Simulation summary

Compound  Case  Functional  Remark  C_Q(¹⁷O) [MHz]  Electric field gradient asymmetry parameter
low-density a-InGaZnO$_{4}$ model with ρ = 5.24 g·cm⁻³  O atom (bonded to 2 In and 1 Ga; to 1 In, 1 Ga and 1 Zn without the defect; 3.19 Å from the defect) at an O vacancy (charge +2; the missing O was bonded to 2 In and 2 Zn; nearest metals In at 2.0 Å, Zn at 2.2 Å, Zn at 2.3 Å, Ga at 3.4 Å and Ga at 3.8 Å)  r2SCAN meta-GGA  such values missed their lab check; a learned potential made the glass; includes a lasting rearrangement of the glass  4.34  0.47